Simulation summary

Pca2₁ ZrO2 with 6.25% Sm on cation sites, compensated by vacancies on 1.56% of O sites, stress-free, one quasi-random Zr30Sm2O63 cell, single domain, axis 1 the long one and 3 along the polarization as counted from fluorite by GGA-PBEsol (remark: not checked against measurements) → piezoelectric stress coefficient e33 -1.55 C/m2, piezoelectric stress coefficient e31 -1.28 C/m2, piezoelectric stress coefficient e32 -1.74 C/m2, piezoelectric stress coefficient e15 -0.21 C/m2, piezoelectric stress coefficient e24 0.75 C/m2
wurtzite GaN co-doped with Sr (8.33% of cation sites) and Si (8.33% of cation sites), stress-free, one quasi-random Ga40Sr4Si4N48 cell, single domain by GGA-PBEsol (remark: not checked against measurements) → piezoelectric stress coefficient e33 0.95 C/m2, piezoelectric stress coefficient e31 -0.32 C/m2, piezoelectric stress coefficient e15 -0.33 C/m2, effective piezoelectric stress coefficient e31,f of a clamped film -0.63 C/m2
Pca2₁ Hf0.5Zr0.5O2 with 6.25% Mg on cation sites, compensated by vacancies on 3.12% of O sites, stress-free, one quasi-random Hf15Zr15Mg2O62 cell, single domain, axis 1 the long one and 3 along the polarization as counted from fluorite by r2SCAN+rVV10 (remark: not checked against measurements) → piezoelectric stress coefficient e33 -0.79 C/m2, piezoelectric stress coefficient e31 -0.64 C/m2, piezoelectric stress coefficient e32 -1.15 C/m2, piezoelectric stress coefficient e15 0.01 C/m2, piezoelectric stress coefficient e24 0.72 C/m2
wurtzite AlN co-doped with Zn (25% of cation sites) and Ti (25% of cation sites), stress-free, one quasi-random Al24Zn12Ti12N48 cell, single domain by LDA (remark: not checked against measurements) → piezoelectric stress coefficient e33 1.79 C/m2, piezoelectric stress coefficient e31 -0.56 C/m2, piezoelectric stress coefficient e15 -0.25 C/m2, effective piezoelectric stress coefficient e31,f of a clamped film -1.50 C/m2
magnesium-doped wurtzite ZnO (66.7% of cation sites), (0001) film at -2% biaxial strain, one quasi-random Mg32Zn16O48 cell, single domain by r²SCAN (remark: not checked against measurements) → piezoelectric stress coefficient e33 1.24 C/m2, piezoelectric stress coefficient e31 -0.70 C/m2, piezoelectric stress coefficient e15 -0.53 C/m2, effective piezoelectric stress coefficient e31,f of a clamped film -1.29 C/m2
magnesium-doped wurtzite BeO (25% of cation sites), stress-free, one quasi-random Be36Mg12O48 cell, single domain by r²SCAN (remark: not checked against measurements) → piezoelectric stress coefficient e33 1.28 C/m2, piezoelectric stress coefficient e31 -0.54 C/m2, piezoelectric stress coefficient e15 -0.18 C/m2, effective piezoelectric stress coefficient e31,f of a clamped film -1.02 C/m2
wurtzite-phase AlN in which phosphorus occupies 4.17% of the anion positions, stress-free, Al48P2N46 cell, single domain by GGA-PBEsol (remark: not checked against measurements) → piezoelectric stress coefficient e33 1.58 C/m2, piezoelectric stress coefficient e31 -0.58 C/m2, piezoelectric stress coefficient e15 -0.32 C/m2, effective piezoelectric stress coefficient e31,f of a clamped film -1.04 C/m2
polar orthorhombic (Pca21) ZrO2 with La on 12.5% of the cation sites, Ge on 6.25% of the cation sites and compensating vacancies on 3.12% of the O sites, stress-free, one quasi-random Zr26La4Ge2O62 cell, single domain, axis 1 the long one and 3 along the polarization as counted from fluorite by GGA-PBEsol (remark: not checked against measurements; the polar phase is strongly distorted; a more distorted form of the stress-free polar phase is lower) → piezoelectric stress coefficient e33 -0.79 C/m2, piezoelectric stress coefficient e31 -1.11 C/m2, piezoelectric stress coefficient e32 -0.89 C/m2, piezoelectric stress coefficient e15 0.03 C/m2, piezoelectric stress coefficient e24 0.97 C/m2
wurtzite AlN co-doped with Zn (4.17% of cation sites) and Hf (4.17% of cation sites), stress-free, one quasi-random Al44Zn2Hf2N48 cell, single domain by GGA-PBEsol (remark: not checked against measurements) → piezoelectric stress coefficient e33 1.70 C/m2, piezoelectric stress coefficient e31 -0.65 C/m2, piezoelectric stress coefficient e15 -0.34 C/m2, effective piezoelectric stress coefficient e31,f of a clamped film -1.24 C/m2
boron-doped wurtzite Ga0.75Sc0.25N (16.7% of cation sites), stress-free, one quasi-random Ga28Sc12B8N48 cell, single domain by LDA (remark: not checked against measurements) → piezoelectric stress coefficient e33 1.59 C/m2, piezoelectric stress coefficient e31 -0.67 C/m2, piezoelectric stress coefficient e15 -0.26 C/m2, effective piezoelectric stress coefficient e31,f of a clamped film -1.43 C/m2
cation-deficient wurtzite GaN with 4.17% of cation sites vacant to compensate Ge on 12.5% of cation sites, stress-free, one quasi-random Ga40Ge6N48 cell, single domain by GGA-PBEsol (remark: not checked against measurements) → piezoelectric stress coefficient e33 0.78 C/m2, piezoelectric stress coefficient e31 -0.38 C/m2, piezoelectric stress coefficient e15 -0.29 C/m2, effective piezoelectric stress coefficient e31,f of a clamped film -0.57 C/m2
vacancy-compensated Be-doped wurtzite Al0.75Sc0.25N (Be on 6.25% of cation sites, vacancies on 2.08% of N sites), stress-free, one quasi-random Al33Sc12Be3N47 cell, single domain by r2SCAN+rVV10 (remark: not checked against measurements) → piezoelectric stress coefficient e33 2.10 C/m2, piezoelectric stress coefficient e31 -0.58 C/m2, piezoelectric stress coefficient e15 -0.23 C/m2, effective piezoelectric stress coefficient e31,f of a clamped film -1.61 C/m2
wurtzite AlN co-doped with Mg (8.33% of cation sites) and V (4.17% of cation sites), stress-free, one quasi-random Al42Mg4V2N48 cell, single domain by r²SCAN (remark: not checked against measurements) → piezoelectric stress coefficient e33 1.51 C/m2, piezoelectric stress coefficient e31 -0.55 C/m2, piezoelectric stress coefficient e15 -0.27 C/m2, effective piezoelectric stress coefficient e31,f of a clamped film -1.03 C/m2
polar orthorhombic (Pca21) HfO2 with Be on 6.25% of the cation sites and compensating vacancies on 3.12% of the O sites, stress-free, one quasi-random Hf30Be2O62 cell, single domain, axis 1 the long one and 3 along the polarization as counted from fluorite by r²SCAN (remark: not checked against measurements) → piezoelectric stress coefficient e33 -1.10 C/m2, piezoelectric stress coefficient e31 -1.64 C/m2, piezoelectric stress coefficient e32 -1.25 C/m2, piezoelectric stress coefficient e15 -0.08 C/m2, piezoelectric stress coefficient e24 0.69 C/m2
Pca2₁ Hf0.5Zr0.5O2 with 6.25% Ga on cation sites, compensated by vacancies on 1.56% of O sites, (001) film at -3% biaxial strain, one quasi-random Hf15Zr15Ga2O63 cell, single domain, axis 1 the long one and 3 along the polarization as counted from fluorite by r2SCAN+rVV10 (remark: not checked against measurements; functionals disagree widely) → piezoelectric stress coefficient e33 -0.02 C/m2
wurtzite AlN co-doped with Sr (8.33% of cation sites) and Ti (8.33% of cation sites), stress-free, one quasi-random Al40Sr4Ti4N48 cell, single domain by GGA-PBEsol (remark: not checked against measurements) → piezoelectric stress coefficient e33 1.60 C/m2, piezoelectric stress coefficient e31 -0.52 C/m2, piezoelectric stress coefficient e15 -0.38 C/m2, effective piezoelectric stress coefficient e31,f of a clamped film -1.17 C/m2
gallium-doped wurtzite Al0.67Sc0.33N (16.7% of cation sites), (0001) film at +1% biaxial strain, one quasi-random Al24Sc16Ga8N48 cell, single domain by LDA (remark: not checked against measurements) → piezoelectric stress coefficient e33 3.02 C/m2, piezoelectric stress coefficient e31 -0.76 C/m2, piezoelectric stress coefficient e15 -0.21 C/m2, effective piezoelectric stress coefficient e31,f of a clamped film -3.09 C/m2
polar orthorhombic (Pca21) HfO2 with N on 3.12% of the anion sites and compensating vacancies on 1.56% of the O sites, stress-free, Hf32O61N2 cell, single domain, axis 1 the long one and 3 along the polarization as counted from fluorite by r2SCAN+rVV10 (remark: not checked against measurements) → piezoelectric stress coefficient e33 -1.09 C/m2, piezoelectric stress coefficient e31 -1.33 C/m2, piezoelectric stress coefficient e32 -1.28 C/m2, piezoelectric stress coefficient e15 -0.17 C/m2, piezoelectric stress coefficient e24 0.62 C/m2
wurtzite Al0.83Sc0.17N with La on 4.17% of the cation sites, stress-free, one quasi-random Al38Sc8La2N48 cell, single domain by HSE06 (remark: not checked against measurements) → piezoelectric stress coefficient e33 1.82 C/m2, piezoelectric stress coefficient e31 -0.65 C/m2, piezoelectric stress coefficient e15 -0.37 C/m2, effective piezoelectric stress coefficient e31,f of a clamped film -1.44 C/m2
Hf0.5Zr0.5O2 (polar orthorhombic, No. 29) doped with Ta on 3.12% of cation sites and N on 1.56% of anion sites, stress-free, one quasi-random Zr16Hf15TaO63N cell, single domain, axis 1 the long one and 3 along the polarization as counted from fluorite by HSE06 (remark: not checked against measurements) → piezoelectric stress coefficient e33 -1.34 C/m2, piezoelectric stress coefficient e31 -2.09 C/m2, piezoelectric stress coefficient e32 -1.65 C/m2, piezoelectric stress coefficient e15 -0.35 C/m2, piezoelectric stress coefficient e24 0.62 C/m2
polar orthorhombic (Pca21) ZrO2 with Ba on 3.12% of the cation sites and compensating vacancies on 1.56% of the O sites, (111) film at -3% biaxial strain, one quasi-random Zr31BaO63 cell, single domain, axis 1 the long one and 3 along the polarization as counted from fluorite by LDA (remark: not checked against measurements) → piezoelectric stress coefficient e33 -3.26 C/m2, piezoelectric stress coefficient e31 -0.99 C/m2, piezoelectric stress coefficient e32 -2.45 C/m2, piezoelectric stress coefficient e15 -0.09 C/m2, piezoelectric stress coefficient e24 0.74 C/m2
Pca2₁ HfO2 with 6.25% Y on cation sites, compensated by vacancies on 1.56% of O sites, (001) film at +2% biaxial strain, one quasi-random Hf30Y2O63 cell, single domain, axis 1 the long one and 3 along the polarization as counted from fluorite by r²SCAN (remark: not checked against measurements) → piezoelectric stress coefficient e33 -2.02 C/m2, piezoelectric stress coefficient e31 -3.43 C/m2, piezoelectric stress coefficient e32 -1.91 C/m2, piezoelectric stress coefficient e15 -0.68 C/m2, piezoelectric stress coefficient e24 0.34 C/m2
Pca2₁ Hf0.5Zr0.5O2 with 3.12% Sr on cation sites, compensated by vacancies on 1.56% of O sites, (111) film at +1% biaxial strain, one quasi-random Zr16Hf15SrO63 cell, single domain, axis 1 the long one and 3 along the polarization as counted from fluorite by LDA (remark: not checked against measurements) → piezoelectric stress coefficient e33 -1.43 C/m2, piezoelectric stress coefficient e31 -1.17 C/m2, piezoelectric stress coefficient e32 -1.57 C/m2, piezoelectric stress coefficient e15 -0.19 C/m2, piezoelectric stress coefficient e24 0.69 C/m2
scandium-doped wurtzite AlN (25% of cation sites), (0001) film at +2% biaxial strain, one quasi-random Al36Sc12N48 cell, single domain by r2SCAN+rVV10 (remark: not checked against measurements) → piezoelectric stress coefficient e33 2.88 C/m2, piezoelectric stress coefficient e31 -0.66 C/m2, piezoelectric stress coefficient e15 -0.14 C/m2, effective piezoelectric stress coefficient e31,f of a clamped film -2.48 C/m2
Zn,O-codoped wurtzite GaN with 4.17% of the cation sites occupied by Zn and 4.17% of the anion sites by O, stress-free, one quasi-random Ga46Zn2N46O2 cell, single domain by GGA-PBEsol (remark: not checked against measurements) → piezoelectric stress coefficient e33 0.76 C/m2, piezoelectric stress coefficient e31 -0.42 C/m2, piezoelectric stress coefficient e15 -0.29 C/m2, effective piezoelectric stress coefficient e31,f of a clamped film -0.61 C/m2
B-doped wurtzite AlN with B on 8.33% of cation sites, confined to alternate (0001) planes, stress-free, Al44B4N48 cell, single domain by HSE06 (remark: not checked against measurements) → piezoelectric stress coefficient e33 1.50 C/m2, piezoelectric stress coefficient e31 -0.56 C/m2, piezoelectric stress coefficient e15 -0.23 C/m2, effective piezoelectric stress coefficient e31,f of a clamped film -1.00 C/m2
yttrium-doped wurtzite AlN (8.33% of cation sites), (0001) film at +2% biaxial strain, one quasi-random Al44Y4N48 cell, single domain by GGA-PBEsol (remark: not checked against measurements) → piezoelectric stress coefficient e33 2.24 C/m2, piezoelectric stress coefficient e31 -0.59 C/m2, piezoelectric stress coefficient e15 -0.22 C/m2, effective piezoelectric stress coefficient e31,f of a clamped film -1.56 C/m2
Y–Sc co-doped polar o-phase HfO2 (Pca2_1) with Y on 6.25% and Sc on 6.25% of cation sites, compensated by vacancies on 3.12% of O sites, stress-free, one quasi-random Hf28Y2Sc2O62 cell, single domain, axis 1 the long one and 3 along the polarization as counted from fluorite by r2SCAN+rVV10 (remark: not checked against measurements) → piezoelectric stress coefficient e33 -1.07 C/m2, piezoelectric stress coefficient e31 -0.91 C/m2, piezoelectric stress coefficient e32 -1.22 C/m2, piezoelectric stress coefficient e15 -0.05 C/m2, piezoelectric stress coefficient e24 0.59 C/m2
Pca2₁ Hf0.5Zr0.5O2 with 6.25% Ca on cation sites, compensated by vacancies on 3.12% of O sites, (001) film at 0% biaxial strain, one quasi-random Hf15Zr15Ca2O62 cell, single domain, axis 1 the long one and 3 along the polarization as counted from fluorite by GGA-PBEsol (remark: not checked against measurements) → piezoelectric stress coefficient e33 -1.11 C/m2, piezoelectric stress coefficient e31 -0.90 C/m2, piezoelectric stress coefficient e32 -1.46 C/m2, piezoelectric stress coefficient e15 -0.15 C/m2, piezoelectric stress coefficient e24 0.63 C/m2
wurtzite GaN with Zn on 4.17% of the cation sites and Ge on 4.17% of the cation sites, stress-free, one quasi-random Ga44Zn2Ge2N48 cell, single domain by HSE06 (remark: not checked against measurements) → piezoelectric stress coefficient e33 0.76 C/m2, piezoelectric stress coefficient e31 -0.41 C/m2, piezoelectric stress coefficient e15 -0.29 C/m2, effective piezoelectric stress coefficient e31,f of a clamped film -0.60 C/m2
Al-doped polar orthorhombic ZrO2 (Pca2₁) with Al on 12.5% of cation sites, compensating vacancies on 3.12% of O sites, and the dopants filling adjacent cation planes normal to b in turn, stress-free, Zr28Al4O62 cell, single domain, axis 1 the long one and 3 along the polarization as counted from fluorite by GGA-PBEsol (remark: not checked against measurements; the polar phase is strongly distorted) → piezoelectric stress coefficient e33 -0.79 C/m2, piezoelectric stress coefficient e31 0.39 C/m2, piezoelectric stress coefficient e32 -0.76 C/m2, piezoelectric stress coefficient e15 -0.04 C/m2, piezoelectric stress coefficient e24 1.11 C/m2
wurtzite AlN with Mg on 6.25% of the cation sites and Mo on 2.08% of the cation sites, stress-free, one quasi-random Al44Mg3MoN48 cell, single domain by GGA-PBEsol (remark: not checked against measurements) → piezoelectric stress coefficient e33 1.75 C/m2, piezoelectric stress coefficient e31 -0.65 C/m2, piezoelectric stress coefficient e15 -0.32 C/m2, effective piezoelectric stress coefficient e31,f of a clamped film -1.26 C/m2